a Si dangling bond (backed by one Ge, one O and one Si) near the interface of HfO2/SiO2 on Si0.75Ge0.25(001) strained to Si (0.6 Å into the Si0.75Ge0.25 from interface 1, the upper (001) face of Si0.75Ge0.25 against SiO2, total charge 0, reaction: Si• + H2 → Si-H + H) was studied in hybrid DFT (HSE06) (remark: one path at one site in one model; the released atom ends up bonded, not free; this method missed its lab check), where its activation energy of the forward reaction equals 0.86 eV, its activation energy of the reverse reaction equals 0.85 eV and its energy of the final state relative to the initial state equals 0.01 eV. regular Hf-O bonding site near the all-amorphous interface of HfO2 on In2O3 (1.5 Å into the amorphous HfO2 from interface 2, total charge 0, reaction: among the atoms of Hf-O + H2, a step that breaks In-O, In-O, In-O, In-O, In-O, O-Hf and H-H and forms In-O, In-O, In-O, In-O, In-O, In-O, In-O, O-H and O-H) was studied in RPBE (remark: one path at one site in one model; a more direct path may be much lower; an end point may not be fully relaxed; may include a change elsewhere in the stack; more than one step, with one saddle converged; not checked against measurements), where its activation energy of the forward reaction equals 0.76 eV. A Si dangling bond (backed by three Si, a model of the Pb1 centre) near the interface of SiO2/Si(001) interface (0.6 Å into the Si from interface 2, total charge 0, reaction: Si• + H2 → Si-H + H) was studied in DFT (r2SCAN) (remark: one path at one site in one model; the same calculation in HSE06 missed its lab check), where its activation energy of the forward reaction equals 1.03 eV. an interfacial Si dangling bond (C₃ back-bonds) at nitrided SiO2 on polar 4H-SiC (0.7 Å into the 4H-SiC from interface 1, the Si face, (0001), of 4H-SiC against nitrided SiO2, total charge 0, reaction: Si• + HF → Si-F + H) was studied in HISS (remark: one path at one site in one model; the reactants have a lower arrangement; not checked against measurements), where its activation energy of the forward reaction equals 1.12 eV. oxygen vacancy near the a-HfO2/a-In3GaZn2O8 interface (6.4 Å into the amorphous In3GaZn2O8 from interface 1, total charge +2, reaction: H in the O vacancy + H on a nearby anion → the vacancy + H2) was studied in HISS (remark: one path at one site in one model; the reactants have a lower arrangement; not checked against measurements), where its activation energy of the forward reaction equals 1.21 eV and its energy of the final state relative to the initial state equals 0.31 eV. an O vacancy near the amorphous-Al2O3/bixbyite-In2O3(001) interface (0.1 Å into the bixbyite In2O3 from interface 2, total charge 0, reaction: the O vacancy + H2 → 2 H on its cations) was studied in r²SCAN+rVV10 (remark: one path at one site in one model; may include a change elsewhere in the stack; more than one step, with one saddle converged; not checked against measurements), where its activation energy of the forward reaction equals 0.89 eV and its activation energy of the reverse reaction equals 1.63 eV. Within hybrid DFT (HSE06), oxygen vacancy near the a-HfO2/a-InGaZn4O7 interface (2.9 Å into the amorphous InGaZn4O7 from interface 2, total charge 0, reaction: the O vacancy + H2 → 2 H on its cations) (remark: one path at one site in one model; the reactants have a lower arrangement; not checked against measurements) is found to have an activation energy of the forward reaction of 0.50 eV and an energy of the final state relative to the initial state of -1.04 eV. Within DFT (r2SCAN), an O vacancy near the interface of Al2O3 on GaN(0001) (4.8 Å into the amorphous Al2O3 from interface 1, the Ga face, (0001), of GaN against Al2O3, total charge 0, reaction: the O vacancy + H2 → 2 H on its cations) (remark: one path at one site in one model; not checked against measurements) is found to have an activation energy of the forward reaction of 0.98 eV, an activation energy of the reverse reaction of 2.14 eV and an energy of the final state relative to the initial state of -1.16 eV. oxygen vacancy near the a-La2O3/a-SiO2 interface (3.1 Å into the amorphous La2O3 from interface 1, total charge +1, reaction: H in the O vacancy → the vacancy + H on a nearby anion) was studied in HISS (remark: one path at one site in one model; a lower spin state wasn't relaxed; not checked against measurements), where its activation energy of the forward reaction equals 2.97 eV, its activation energy of the reverse reaction equals 0.28 eV and its energy of the final state relative to the initial state equals 2.69 eV. a silicon dangling bond back-bonded to three silicon atoms near the interface of Si2N2O with Si(001) (1.0 Å into the Si from interface 2, total charge -1, reaction: Si-H → H in one of that atom's back bonds) was studied in HISS (remark: one path at one site in one model; a carrier stays in the bands, so the reacting atoms have another charge; the same calculation in HSE06 missed its lab check), where its activation energy of the forward reaction equals 1.85 eV, its activation energy of the reverse reaction equals 0.33 eV and its energy of the final state relative to the initial state equals 1.52 eV. Within hybrid DFT (HSE06), a Si dangling bond (backed by two Si and one O) near the interface of HfO2/SiO2 on Si(001) (0.6 Å into the Si from interface 1, the upper (001) face of Si against SiO2, total charge 0, reaction: Si-H + H′2 → Si-H′ + HH′) (remark: one path at one site in one model; more than one step, with one saddle converged; this method missed its lab check) is found to have an activation energy of the forward reaction of 1.81 eV and an activation energy of the reverse reaction of 2.23 eV. Within DFT (r2SCAN), oxygen vacancy near the a-HfO2/a-SiO2 interface (2.0 Å into the amorphous HfO2 from interface 1, total charge +1, reaction: H in the O vacancy → the vacancy + H on a nearby anion) (remark: one path at one site in one model; not checked against measurements) is found to have an activation energy of the forward reaction of 2.89 eV. an O vacancy in the near-interface region of amorphous SiO2 on a single MoS2 layer (2.5 Å into the amorphous SiO2 from interface 1, total charge 0, reaction: Si-Si + H2 → Si-H + H-Si) was studied in HSE06+D3(BJ) (remark: one path at one site in one model; an end point may not be fully relaxed; not checked against measurements), where its activation energy of the forward reaction equals 1.94 eV, its activation energy of the reverse reaction equals 3.51 eV and its energy of the final state relative to the initial state equals -1.56 eV. A Si dangling bond (backed by two Si and one Ge, a model of the Pb1 centre) near the interface of SiO2 on pseudomorphic Si0.75Ge0.25(001) with the in-plane lattice constant of Si (1.0 Å into the Si0.75Ge0.25 from interface 1, total charge 0, reaction: Si• + HCl → Si-Cl + H) was studied in hybrid DFT (HSE06) (remark: one path at one site in one model; a route with other bond changes is lower; not checked against measurements), where its activation energy of the forward reaction equals 1.68 eV and its activation energy of the reverse reaction equals 0.39 eV. oxygen vacancy near the a-SiO2/a-InGaZnO4 interface (1.3 Å into the amorphous InGaZnO4 from interface 1, total charge +1, reaction: H in the O vacancy → the vacancy + H on a nearby anion) was studied in hybrid DFT (HSE06) (remark: one path at one site in one model; not checked against measurements), where its activation energy of the forward reaction equals 1.52 eV. an O vacancy near the interface of amorphous Al2O3 on amorphous InGaZn4O7 (0.2 Å into the amorphous Al2O3 from interface 1, total charge +2, reaction: H in the O vacancy + H on a nearby anion → the vacancy + H2) was studied in hybrid DFT (HSE06) (remark: one path at one site in one model; not checked against measurements), where its activation energy of the forward reaction equals 1.61 eV, its activation energy of the reverse reaction equals 0.25 eV and its energy of the final state relative to the initial state equals 1.36 eV. Si4O5N2/Si(001) interface with a nearby oxygen vacancy (4.7 Å into the amorphous Si4O5N2 from interface 1, total charge +1, reaction: among the atoms of Si-H-Si, a step that breaks Si-H and forms N-H) was studied in HISS (remark: one path at one site in one model; a more direct path may be much lower; not checked against measurements), where its activation energy of the forward reaction equals 3.41 eV. Within DFT (r2SCAN), Si dangling bond back-bonded to two Si and one O near the HfO2/Si(001) interface (0.6 Å into the Si from interface 2, the lower (001) face of Si against HfO2, total charge 0, reaction: Si• + H2 → Si-H + H) (remark: one path at one site in one model; the released atom ends up bonded, not free; the same calculation in HSE06 missed its lab check) is found to have an activation energy of the forward reaction of 0.68 eV, an activation energy of the reverse reaction of 0.71 eV and an energy of the final state relative to the initial state of -0.02 eV. Within LC-ωPBE, an As dangling bond (backed by one As, one Ga and one In) near the interface of Al2O3 on As-terminated In0.5Ga0.5As(001) (1.3 Å into the In0.5Ga0.5As from interface 1, the upper As-terminated (001) face of In0.5Ga0.5As against Al2O3, total charge 0, reaction: As• + H2 → As-H + H) (remark: one path at one site in one model; the dangling bond's spin starts on another atom; the released atom ends up bonded, not free; the reactants have a lower arrangement; not checked against measurements) is found to have an activation energy of the forward reaction of 1.32 eV. a Ga dangling bond (backed by three N) near the interface of Si3N4 on the polar faces of Al0.25Ga0.75N (0.6 Å into the Al0.25Ga0.75N from interface 1, the metal face, (0001), of Al0.25Ga0.75N against Si3N4, total charge 0, reaction: Ga-H + HF → Ga-F + H2) was studied in hybrid DFT (HSE06) (remark: one path at one site in one model; the bonds that change differ from those named; the start was held apart, and is no minimum; a doubtful saddle; no saddle lies above both ends; not checked against measurements), where its activation energy of the forward reaction equals 0.00 eV. Within HISS, oxygen vacancy near the a-Al2O3/a-InGaZnO4 interface (6.6 Å into the amorphous InGaZnO4 from interface 2, total charge +1, reaction: H in the O vacancy → the vacancy + H on a nearby anion) (remark: one path at one site in one model; not checked against measurements) is found to have an activation energy of the forward reaction of 1.95 eV, an activation energy of the reverse reaction of 1.51 eV and an energy of the final state relative to the initial state of 0.43 eV. an N dangling bond (backed by three Ga) near the interface of SiO2 on the polar faces of GaN (0.9 Å into the GaN from interface 2, the N face, (000-1), of GaN against SiO2, total charge 0, reaction: N• + H2 → N-H + H) was studied in hybrid DFT (HSE06) (remark: one path at one site in one model; a higher saddle may be missing; not checked against measurements), where its activation energy of the forward reaction equals 1.09 eV and its activation energy of the reverse reaction equals 1.55 eV. Within LC-ωPBE, Ge dangling bond back-bonded to two Ge and one O near the Al2O3/Ge(001) interface (0.9 Å into the Ge from interface 1, the upper (001) face of Ge against Al2O3, total charge 0, reaction: Ge• + H2 → Ge-H + H) (remark: one path at one site in one model; the released atom ends up bonded, not free; not checked against measurements) is found to have an activation energy of the forward reaction of 1.07 eV. Within DFT (r2SCAN), regular Hf-O bonding site near the all-amorphous interface of HfO2 on InGa3Zn2O8 (3.0 Å into the amorphous HfO2 from interface 1, total charge 0, reaction: Hf-O + H2 → Hf-H + H-O) (remark: one path at one site in one model; the reactants have a lower arrangement; not checked against measurements) is found to have an activation energy of the forward reaction of 0.42 eV. Within HISS, near-interface trivalent silicon (two Si back bonds, one O back bond), Hf0.5Zr0.5O2/SiO2 bilayer on Si(001) (0.5 Å into the Si from interface 4, the lower (001) face of Si against SiO2, total charge 0, reaction: Si• + H2 → Si-H + H) (remark: one path at one site in one model; the released atom ends up bonded, not free; the same calculation in HSE06 missed its lab check) is found to have an activation energy of the forward reaction of 0.99 eV, an activation energy of the reverse reaction of 1.47 eV and an energy of the final state relative to the initial state of -0.48 eV. a dangling bond of C3≡Si• type near the Al2O3/4H-SiC(0001) interface (0.9 Å into the 4H-SiC from interface 1, the Si face, (0001), of 4H-SiC against Al2O3, total charge +1, reaction: Si-H + H on an anion → bare Si + H2) was studied in hybrid DFT (HSE06) (remark: one path at one site in one model; the H2 is bound to the site; a doubtful saddle; no saddle lies above both ends; this method missed its lab check), where its activation energy of the forward reaction equals 1.27 eV. oxygen vacancy near the a-HfO2/a-Al2O3 interface (0.9 Å into the amorphous HfO2 from interface 1, total charge 0, reaction: among the atoms of the O vacancy + H2, a step that breaks Hf-H, Hf-H and Al-H and forms Hf-H, Hf-H and Al-H) was studied in RPBE (remark: one path at one site in one model; a more direct path may be much lower; not checked against measurements), where its activation energy of the forward reaction equals 1.62 eV and its activation energy of the reverse reaction equals 1.62 eV. Within RPBE, Si dangling bond back-bonded to two Si and one O near the Al2O3/Si(001) interface (0.6 Å into the Si from interface 1, the upper (001) face of Si against Al2O3, total charge 0, reaction: Si-H + H2O → Si-OH + H2) (remark: one path at one site in one model; not checked against measurements) is found to have an activation energy of the forward reaction of 1.22 eV, an activation energy of the reverse reaction of 1.20 eV and an energy of the final state relative to the initial state of 0.02 eV. Within hybrid DFT (HSE06), an As_2O≡Ga• centre near the interface of Al2O3 on Ga-terminated GaAs(001) (0.8 Å into the GaAs from interface 1, the upper cation-terminated (001) face of GaAs against Al2O3, total charge 0, reaction: Ga-H → H in one of that atom's back bonds) (remark: one path at one site in one model; not checked against measurements) is found to have an activation energy of the forward reaction of 1.89 eV, an activation energy of the reverse reaction of 0.36 eV and an energy of the final state relative to the initial state of 1.53 eV. the oxygen vacancy (V_O) close to the interface of SnO(001) with amorphous Al2O3 (2.7 Å into the SnO from interface 1, total charge +1, reaction: H in the O vacancy → the vacancy + H on a nearby anion) was studied in r²SCAN+rVV10 (remark: one path at one site in one model; not checked against measurements), where its activation energy of the forward reaction equals 1.61 eV, its activation energy of the reverse reaction equals 0.48 eV and its energy of the final state relative to the initial state equals 1.13 eV. an N DB with three Ga back bonds near the SiO2/Al0.25Ga0.75N interfaces on the polar faces (0.9 Å into the Al0.25Ga0.75N from interface 2, the N face, (000-1), of Al0.25Ga0.75N against SiO2, total charge 0, reaction: N• + H2 → N-H + H) was studied in HISS (remark: one path at one site in one model; a route with other bond changes is lower; a higher saddle may be missing; not checked against measurements), where its activation energy of the forward reaction equals 1.06 eV and its activation energy of the reverse reaction equals 1.50 eV. an N dangling bond (backed by three Ga) near the interface of Si3N4 on GaN(1-100) (1.0 Å into the GaN from interface 2, total charge 0, reaction: N• + H2 → N-H + H) was studied in r²SCAN+rVV10 (remark: one path at one site in one model; the start was held apart, and is no minimum; a doubtful saddle; no saddle lies above both ends; more than one step, with one saddle converged; not checked against measurements), where its activation energy of the forward reaction equals 0.00 eV.